Computed values

compound; symmetry; case; theory; remark; surface energy [J/m²]
tetragonal titanium iridium silicide (Ti2IrSi2); P4/mbm; (100) facet, 9.1 Å film; hybrid DFT (HSE06); doubtful: it includes the strain energy of another functional's geometry; 2.4
(10-10) hexagonal Sr-Ag-In compound SrAgIn surface; P-62m; 20.2 Å film; PET-OMAD-S (machine-learned potential); -; 0.6